Ti6Fe7Al16 (space group Immm); DFT (PBE); atomic volume 14.3 Å³/atom
barium strontium ruthenium oxide BaSrRu2O6 (space group #38); DFT (PBE) (remark: doubtful: it includes the strain energy of another functional's geometry); formation energy -1.69 eV atom⁻¹
Ga4TeSeS2 (space group #156); r2SCAN+D3(BJ); hole effective mass (harmonic mean over directions) 0.271 mₑ
scandium indium aluminum nitride ScInAlN3 (space group #107); DFT-LDA; hole effective mass (harmonic mean over directions) 0.692 mₑ
Ti3TaO8 (space group Immm); SevenNet-l3i5 (machine-learned potential); incompressibility 211 GPa
vanadium aluminum telluride V4AlTe8 (space group #216); r2SCAN meta-GGA (remark: doubtful: it includes the strain energy of another functional's geometry); formation energy -0.52 eV atom⁻¹
SnNbS2Se2 (space group #156); PBE+D3(BJ); D(E) averaged from about 0.2 eV below to about 0.2 eV above EF 0.527 states/eV per atom
magnesium cadmium tungsten telluride Mg2CdWTe6 (space group #225); PET-OMAD-S (machine-learned potential); atomic volume 32.4 Å³/atom
Fe2CoNi (space group Pmmm), -0.5% uniaxial strain along [010]; DFT-LDA (remark: doubtful); atomic volume 10.0 Å³/atom
Hf3Zr3N4O6 (space group #8), +3% strain along the [010] axis, no transverse cell relaxation; r2SCAN meta-GGA (remark: doubtful); hole effective mass (harmonic mean over directions) 1.725 mₑ
perovskite BaZrS3, (010) plane strained biaxially by -3%; PBE0@PBE; calculated bandgap energy 2.41 eV [measured: unstrained BaZrS3 (perovskite, Pnma): band gap = 1.73 eV (direct, UV-Vis and photoluminescence)]
manganese mercury telluride Mn2HgTe3 (space group #119), (100)-layered antiferromagnetic order; DFT (PBEsol); density 6.187 g/cc; ⟨dNN⟩ 2.700 Å